Calculated properties

| Formula | Case | Functional | Remark | Result |
|---|---|---|---|---|
| SiO2/4H-SiC(11-20) system with nitrogen incorporation | Si atom (bonded to 4 C at 1.88 to 1.91 Å; 4.2 Å from the defect's centre; 5.3 Å into the 4H-SiC from the interface) at interstitial H (charge +1; 1.9 Å into the 4H-SiC from the interface) in a stack | PBEsol ΔSCF on HSE06 geometries | atoms' shifts narrowly missed their lab check; one small model of the interface; the frozen core made Si's shifts 12% too large in test molecules | XPS binding-energy shift of Si 2p from the same atom's defect-free value 0.37 eV; initial-state term of ΔEB(Si 2p) relative to the same atom in the defect-free model 0.37 eV; screening part of the defect-induced Si 2p core-level shift (same atom, with vs. without the defect) 0.00 eV |
| (110)Si/SiO2 structure | Si atom (bonded to 1 F at 1.59 Å, 2 O at 1.60 to 1.61 Å and 1 Si at 2.32 Å; bonded to the added F; 1.3 Å into the amorphous SiO2 from the interface) at a Si dangling bond (backed by two O and one Si) with added F (charge 0; 1.7 Å into the amorphous SiO2 from the interface) in a stack | HSE06 ΔSCF | atoms' shifts narrowly missed their lab check; one small model of the interface; the frozen core made Si's shifts 12% too large in test molecules; includes this model's interface dipole | silicon 2p core-electron binding energy relative to its average inside the Si with the defect absent 2.76 eV |
| Si3N4 on the polar faces of Al0.25Ga0.75N | Si atom (bonded to 3 N at 1.75 to 1.85 Å and 2 Si at 2.28 to 2.48 Å; 1.3 Å from the defect's centre; 4.7 Å into the amorphous Si3N4 from the interface at the N face (000-1) of Al0.25Ga0.75N) at an N vacancy (charge -1; 5.3 Å into the amorphous Si3N4 from the interface at the N face (000-1) of Al0.25Ga0.75N) in a stack | r2SCAN ΔSCF on HSE06 geometries | atoms' shifts narrowly missed their lab check; one small model of the interface; the frozen core made Si's shifts 12% too large in test molecules | Si 2p binding energy shift relative to the average inside the defect-free amorphous Si3N4 -1.95 eV |
| HfO2/SiO2 on Si(001) | Si atom (bonded to 3 O at 1.61 to 1.62 Å and 1 Si at 2.35 Å; bonded to the added O; 0.1 Å into the Si from the Si/SiO2 interface at the channel's upper face) at interstitial O (charge 0; 1.4 Å into the amorphous SiO2 from the Si/SiO2 interface at the channel's upper face) in a stack | r2SCAN ΔSCF on HSE06 geometries | atoms' shifts narrowly missed their lab check; one small model of the interface; atoms move off their sites; the frozen core made Si's shifts 12% too large in test molecules | XPS binding-energy shift of Si 2p from the same atom's defect-free value 0.47 eV |